Calculated properties

Q: What does r²SCAN give for GaAlSe3 [#9] (remark: doubtful)?
A: The mean electron effective mass is 0.32 electron masses.

Task: estimate the r²SCAN result for Ca4Bi4O8IBr2Cl [#1].
Answer: mean electron effective mass 0.67 electron masses

Task: estimate the sX-LDA result for Rb2NiH4 [I4/mmm].
Answer: mean electron effective mass 0.71 electron masses

Q: What does HISS give for Ca4Al3GaAs4O4 [Cm]?
A: The mean electron effective mass is 0.30 electron masses.

Task: estimate the HSE06 result for MnPtS2O8 [#12] (remark: doubtful).
Answer: mean electron effective mass 3.28 electron masses

Task: estimate the GAM result for Cs2ZnSnSe4 [#121].
Answer: mean electron effective mass 0.29 electron masses

Q: What does r2SCAN+D3(BJ) give for TaVSe5 [#31]?
A: The mean electron effective mass is 0.97 electron masses.

Q: What does PBEsol give for ScHfTaO6 [#102] (remark: doubtful)?
A: The mean electron effective mass is 1.43 electron masses.

Task: estimate the r2SCAN+D3(BJ) result for NbTeI3 [#13] (remark: doubtful).
Answer: mean electron effective mass 1.02 electron masses

Task: estimate the HSE06 result for Na3Ba3SbBi2 [#189].
Answer: mean electron effective mass 0.12 electron masses

Q: What does OFR2 give for AgBGeO4 [#82]?
A: The mean electron effective mass is 0.38 electron masses.

Q: What does HSE06 give for SnGeS2Se2 [#11] (remark: doubtful)?
A: The mean electron effective mass is 0.38 electron masses.

Task: estimate the r2SCAN+D4 result for Cs3Rb2AuBi2 [#166].
Answer: mean electron effective mass 0.18 electron masses

Q: What does r²SCAN give for Mg4SiGe3P2As6 [P1] (remark: doubtful)?
A: The mean electron effective mass is 0.68 electron masses.

Q: What does PBEsol give for Rb2K2Mg4Bi3Sb [#107]?
A: The mean electron effective mass is 0.08 electron masses.

Q: What does HSE06+D3(BJ) give for a 2D sheet of BaBi2F12 [#2] (2-layer slab)?
A: The mean electron effective mass is 1.06 electron masses.

Task: estimate the GLLB-SC result for a 2D sheet of germanium diiodide [#186] (4-layer slab).
Answer: mean electron effective mass 0.23 electron masses

Q: What does r2SCAN+rVV10 give for a sheet of In2SiS2Se [P-1] (1 layer)?
A: The mean electron effective mass is 0.65 electron masses.

Task: estimate the HSE06 result for MgHg2Se2S [#1].
Answer: mean electron effective mass 0.09 electron masses

Task: estimate the SOGGA result for AgAu3Hg4Se2S2 [#1].
Answer: mean electron effective mass 0.21 electron masses

Task: estimate the HISS result for BiAsS3 [#62].
Answer: mean electron effective mass 0.26 electron masses

Task: estimate the GFN1-xTB (tight binding) result for germanium carbide [#36].
Answer: mean electron effective mass 0.40 electron masses

Task: estimate the r2SCAN+rVV10 result for Sb6STe8 [Cm].
Answer: mean electron effective mass 0.30 electron masses

Q: What does PBEsol give for Pb2GeSe4 [#40]?
A: The mean electron effective mass is 0.34 electron masses.

Q: What does r²SCAN give for BiGaO3 [Cm]?
A: The mean electron effective mass is 0.38 electron masses.

Q: What does r²SCAN give for Cd4ZnSe3S2 [#5]?
A: The mean electron effective mass is 0.12 electron masses.

Task: estimate the HISS result for a 2D sheet of C3NH5Br [#2] (1 layer thick) (remark: doubtful).
Answer: mean electron effective mass 1.87 electron masses

Q: What does r²SCAN give for Sr3PbZr4Se12 [#6]?
A: The mean electron effective mass is 0.60 electron masses.

Q: What does MS1 give for Sr3PbO5 [#215]?
A: The mean electron effective mass is 0.39 electron masses.

Task: estimate the r2SCAN+rVV10 result for Cd3Zn2Se2Te3 [#44].
Answer: mean electron effective mass 0.10 electron masses

Q: What does LDA give for Ca2CdAsBi [#36] (remark: doubtful: the gap is so narrow that the bands may be inverted)?
A: The mean electron effective mass is 0.06 electron masses.

Task: estimate the r2SCAN+SOC result for BeZn2SeTe2 [P3m1].
Answer: mean electron effective mass 0.15 electron masses